crystal  symmetry  system  theory  remark  result
ZnLaSbO  P4/nmm, #129  antisite lanthanum on the zinc sublattice  HSE06 hybrid DFT  -  ε(0/+) − Ev 0.58 eV; Ec − ε(0/+) 0.00 eV
Sr2Sn(Se4)(OH)6·6H2O  P-1  (1-10) surface, ending in H (out of OH3) over O, H, Sr, OH2 (out of OH3) and 2 O  r2SCAN+rVV10  -  outward relaxation of surface H atoms relative to the slab center -1.05 angstrom
Ba2TiSnO6  Fm-3m  Al on Sn's site  r2SCAN with HSE06 band edges  further charges may be stable  unpaired electron number in the q = +2 state 1; unpaired electron number in the q = +1 state 0.00; unpaired electron number in the q = -1 state 0.00
Pd₁₀Mg₅Si₁₆ (110)  F4̄3m, #216  top layer 4 Si, then Mg and, on the other side, top layer Mg₃Pd₄Si₄, then 4 Si  r2SCAN meta-GGA  -  surface energy averaged over both terminations 1.31 J/m2; average isotropic surface stress (positive = tensile) 0.9 N/m
Li₃NaSiO₄  I4₁/a, #88  sodium vacancy defect  HSE06 hybrid DFT  further charges may be stable  ε(-/0) − Ev 0.65 eV; Ec − ε(-/0) 5.83 eV
rocksalt magnesium oxide  -  fluorine substituting for oxygen next to lithium substituting for magnesium  HSE06 hybrid DFT  -  binding energy of the complex for (F_O–Li_Mg)⁰ from F_O⁺ + Li_Mg⁻ (energy cost of separating the pair) 0.77 eV
InZn₃AgS₅  P1, #1  lithium substituting for zinc, 1a site, fractional coordinates 0.5, 0.34, 0.01, growth limit where the defect forms most readily  r2SCAN with HSE06 band edges  further charges may be stable  defect formation energy at the valence band maximum (q = +1) 1.51 eV; defect formation energy at the valence band maximum (q = 0) 1.00 eV; defect formation energy at the valence band maximum (q = -1) 1.26 eV
Bi2TeO6  P21/c  F on O's site, site 4e at 0.26 0.78 0.1  r2SCAN with HSE06 band edges  -  PL FWHM (300 K, hole capture, initial charge -1) 0.69 eV
α-V2O5  Pmmn  S on O's site, site 4e at 0.25 0.1 0.49  DD-RSH-CAM  further charges may be stable  ε(3+/4+) − Ev 1.35 eV; Ec − ε(3+/4+) 3.13 eV; ε(0/3+) − Ev 3.28 eV; Ec − ε(0/3+) 1.20 eV
baddeleyite (zirconia)  -  aluminum substituting for zirconium next to hafnium substituting for zirconium  HSE06 hybrid DFT  shallow levels aren't counted  minimum stable defect charge q -1 e
disilicon dinitride oxide  -  boron hopping between interstitial positions, orthorhombic, q=-1  CCSD(T) embedded in RPA+  this method missed its lab check  migration energy barrier Em within the (0 0 1) plane 3.34 eV
Al₇Sr₆O₁₆F  I4̄2d, #122  chlorine substituting for oxygen, Wyck. 16e, frac. coords [0.07, 0.19, 0.31]  r2SCAN with HSE06 band edges  -  unpaired electron number in the q = +1 state 0.00; unpaired electron number in the q = 0 state 1; unpaired electron number in the q = -1 state 0.00
AuCa₂ (100)  Pnma, #62  top layer Ca, then 2 Au  r2SCAN meta-GGA  -  vacuum work function 2.67 eV
Y₅Ge₀.₇₅Ga₂.₂₅  P6₃/mcm, #193  random solid solution  r2SCAN meta-GGA  -  E_f -0.68 eV atom⁻¹
orthorhombic Sb2Se3  Pnma  (100) surface, ending in Se over Sb  r2SCAN+rVV10  -  surface energy per unit area 0.22 J/m2
Ag₂SrSiS₄  I222, #23  silver vacancy defect, in the growth environment that most promotes this defect  r2SCAN with HSE06 band edges  Its formation energy is below zero at every Fermi level, so either the crystal takes up this defect in bulk, or a competing phase that would limit it isn't listed  defect formation energy at the valence band maximum (q = 0) -0.11 eV; defect formation energy at the valence band maximum (q = -1) -0.07 eV
PbFCl-type yttrium fluorosulfide  -  interstitial hydrogen atom  HSE06 hybrid DFT  -  ε(0/+) − Ev 2.26 eV; Ec − ε(0/+) 0.02 eV
Ga₂₇As₂₆N  P1, #1  magnesium substituting for gallium, 1a (0.7, 0.38, 0.38)  HSE06 hybrid DFT  -  ε(-/0) − Ev 0.02 eV; Ec − ε(-/0) 1.04 eV
Cu2MgSiS4  Pmn21  Al on Mg's site  r2SCAN with HSE06 band edges  -  unpaired electron number in the q = +1 state 0.00; unpaired electron number in the q = 0 state 1; unpaired electron number in the q = -1 state 0.00; unpaired electron number in the q = -3 state 0.00
CdSiAsP  I2₁2₁2₁, #24  carbon substituting for phosphorus, in the growth environment that most promotes this defect  r2SCAN with HSE06 band edges  -  energy of defect formation with the Fermi level at the gap centre 2.03 eV
AlCo₂Ta₂Sb (101)  I4̄2d, #122  top layer a half layer of Co, then TaSb, Co and TaAl, from the bulk band edges  r2SCAN meta-GGA  -  IP 4.59 eV
SbAsS3  Pnma  (102) surface, ending in half a plane of S over Sb, from the bulk band edges  r2SCAN+rVV10  -  IP 5.56 eV
zincblende gallium phosphide  F4̄3m, #216  magnesium substituting for gallium, in the growth environment that most promotes this defect  r2SCAN with HSE06 band edges  -  defect formation energy at the valence band maximum (q = 0) 1.52 eV; defect formation energy at the valence band maximum (q = -1) 1.57 eV
beta-gallium oxide  -  hafnium substituting for gallium next to hafnium substituting for gallium  HSE06 hybrid DFT  shallow levels aren't counted  q (only stable state) 2 e